[GGA-PBEsol] Hf3Si2 (space group P4/mbm, no. 127), +0.5% biaxial strain in the (001) plane: lowest optical-branch frequency at the BZ center (negative for an imaginary mode) = 97.47 1/cm
[optPBE-vdW] CuLuSe2 (space group R-3m, no. 166): lowest optical-branch frequency at the BZ center (negative for an imaginary mode) = 49.96 1/cm
[GGA-PBEsol] B2Ga2Al3As7 (space group R3m, no. 160): lowest optical-branch frequency at the BZ center (negative for an imaginary mode) = 37.83 1/cm
[GGA-PBEsol] nickel carbide (Ni3C) (space group R-3c, no. 167), +2% biaxial strain in the (10-10) plane, other dimensions held: lowest optical-branch frequency at the BZ center (negative for an imaginary mode) = 127.8 1/cm
[PET-OMAD-S+D3(BJ) (machine-learned potential)] zirconium(IV) sulfide (ZrS2) (space group R-3m, no. 166), at 1 GPa: lowest optical-branch frequency at the BZ center (negative for an imaginary mode) = 169.3 1/cm
[GFN1-xTB (tight binding)] Si3Sn (space group C2/m): lowest optical-branch frequency at the BZ center (negative for an imaginary mode) = 32.52 1/cm
[r2SCAN meta-GGA] VAlGaInAs4 (space group Pm, no. 6), +1.6% uniaxial strain along [100]: lowest optical-branch frequency at the BZ center (negative for an imaginary mode) = 45.90 1/cm
[r2SCAN meta-GGA] CdPbS2 (space group R-3m, no. 166): lowest optical-branch frequency at the BZ center (negative for an imaginary mode) = 61.32 1/cm
[PET-MAD-S 1.6 (machine-learned potential)] Sn3Ge8Si (space group P3m1, no. 156): lowest optical-branch frequency at the BZ center (negative for an imaginary mode) = 32.03 1/cm
[SevenNet-l3i5 (machine-learned potential)] Cu4NiPd (space group P4/mmm, no. 123): lowest optical-branch frequency at the BZ center (negative for an imaginary mode) = 90.62 1/cm
[GGA-PBEsol] ordered BeCdZn0.5Hg0.5S3 (space group Cm, no. 8), +2.25% shear strain between [100] and [010]: lowest optical-branch frequency at the BZ center (negative for an imaginary mode) = 27.26 1/cm
[HSE06 hybrid DFT] Cs2NaInF6 (space group Fm-3m): lowest optical-branch frequency at the BZ center (negative for an imaginary mode) = 70.45 1/cm
[GGA-PBEsol] Ga2B4As3Bi3 (space group P3m1, no. 156): lowest optical-branch frequency at the BZ center (negative for an imaginary mode) = 38.50 1/cm
[r2SCAN+D3(BJ)] AlLaLi2O4 (space group I-42m, no. 121), +1.6% biaxial strain in the (110) plane: lowest optical-branch frequency at the BZ center (negative for an imaginary mode) = 174.6 1/cm, average high-frequency dielectric constant = 3.537, mean long-wavelength refractive index = 1.881
[r2SCAN meta-GGA] PtSrAs2O8 (space group C2/m, no. 12), on the lattice of BaPtAs2O8: lowest optical-branch frequency at the BZ center (negative for an imaginary mode) = 15.89 1/cm, average high-frequency dielectric constant = 3.765, mean long-wavelength refractive index = 1.940
[MACE-MPA-0 (machine-learned potential)] ordered Co2Hf0.5Ti0.5Si2 (space group Cmmm, no. 65): lowest optical-branch frequency at the BZ center (negative for an imaginary mode) = 89.44 1/cm
[HSE06 hybrid DFT] hcp elemental silver, -2% biaxial strain in the (11-20) plane: lowest optical-branch frequency at the BZ center (negative for an imaginary mode) = 71.89 1/cm
[PET-OMat-S (machine-learned potential)] BiAu2In (space group Pm, no. 6), at 8 GPa (remark: doubtful: it relaxed to a cell whose proportions differ from the given one's by over 8%): lowest optical-branch frequency at the BZ center (negative for an imaginary mode) = 39.03 1/cm
[HSE06 hybrid DFT] TaTi6SiC4 (space group P-6m2, no. 187): lowest optical-branch frequency at the BZ center (negative for an imaginary mode) = 36.14 1/cm
[optB88-vdW] NbZrN2 (space group P4/mmm, no. 123), +1.12% shear strain between [110] and [001]: lowest optical-branch frequency at the BZ center (negative for an imaginary mode) = 151.1 1/cm
[PET-OMat-S (machine-learned potential)] ZnAg2Pt2 (space group I4/mmm, no. 139): lowest optical-branch frequency at the BZ center (negative for an imaginary mode) = 61.63 1/cm
[r2SCAN meta-GGA] HfSiO4 (space group I41/amd), -1% biaxial strain in the (110) plane: lowest optical-branch frequency at the BZ center (negative for an imaginary mode) = 136.9 1/cm
[GGA-PBEsol] Cr2MoVN4 (space group P3m1), +2.4% biaxial strain in the (0001) plane, other dimensions held: lowest optical-branch frequency at the BZ center (negative for an imaginary mode) = 149.7 1/cm
[r2SCAN meta-GGA] hafnium germanate (HfGeO4) (space group C2/m, no. 12): lowest optical-branch frequency at the BZ center (negative for an imaginary mode) = 79.59 1/cm
[r2SCAN meta-GGA] Hf3W3Ge2Si (space group P-62m), on the lattice of Ti3W3Ge2Si: lowest optical-branch frequency at the BZ center (negative for an imaginary mode) = 101.9 1/cm
[HSE06 hybrid DFT] AlGa3N2Sb2 (space group P3m1): lowest optical-branch frequency at the BZ center (negative for an imaginary mode) = -34.86 1/cm
[HSE06 hybrid DFT] YInNa2I6 (space group R3, no. 146), on the lattice of Na2InBiI6: lowest optical-branch frequency at the BZ center (negative for an imaginary mode) = 30.64 1/cm
[rVV10] ordered In0.25Al0.25Ga0.5Te0.25Se0.75 (space group Cm, no. 8), -0.8% biaxial strain in the (100) plane: lowest optical-branch frequency at the BZ center (negative for an imaginary mode) = 44.07 1/cm
[DFT-LDA] SbB3As4 (space group P-4m2, no. 115): lowest optical-branch frequency at the BZ center (negative for an imaginary mode) = -55.17 1/cm
[PET-OMat-S (machine-learned potential)] Zn2Rh3Sb (space group P-3m1, no. 164): lowest optical-branch frequency at the BZ center (negative for an imaginary mode) = 103.1 1/cm
[r2SCAN meta-GGA] zircon-type lanthanum vanadate: lowest optical-branch frequency at the BZ center (negative for an imaginary mode) = 83.92 1/cm, average high-frequency dielectric constant = 3.914, mean long-wavelength refractive index = 1.978, signed birefringence (nε − nω) = 0.206
[GGA-PBEsol] Cd2Zn2S3Te (space group P3m1): lowest optical-branch frequency at the BZ center (negative for an imaginary mode) = 26.25 1/cm, lattice thermal conductivity at 300 K, averaged over x, y and z = 2.005 W/mK, κL (⊥ c, 300 K) = 2.493 W/mK, direction-averaged lattice contribution to the thermal conductivity at 300 K with every element isotopically pure = 2.047 W/mK